First-principles data

[r2SCAN+rVV10] Ag2BaTlTe4 in No. 107: density ρ = 7.30 g/cm3, signed distance to the hull of all other phases (positive above) = -2 meV per atom, cohesive energy per atom = 3.28 eV atom⁻¹, DOS at the Fermi level = 0.19 per eV per atom
[r2SCAN+U] Ca3CuNi4S8O32 in No. 2, (10-1) slab: E_surf = 0.56 J/m2
[RPBE] Pd2Mg4Y in No. 136, (100) slab, slab: large: RPBE adsorption energy of H = -0.56 eV
[DFT (r2SCAN)] monoclinic AlGaO3, (100) slab: electron affinity (semilocal DFT) = 3.07 eV, ionisation energy I at the semilocal level = 7.06 eV